DFT results

## α-cristobalite SiO₂(101) slab bearing 4.9 single silanols (≡Si-OH) per square nanometer of surface, band of the bend of OH bonded to Si (mixed with the Si-O stretch of OH bonded to Si; motion of the slab's own bonds; 2 modes per cell) at the reacting site before the step O-H* + Mo(NtBu)2(NMe2)2 → O-Mo(NtBu)2(NMe2)* + HNMe2, computational cell 1.6 nm² in area
DFT (PBEsol) results
remark: not checked against measurements
integrated IR absorption intensity per cell, polarised along the surface normal: 17 km/mol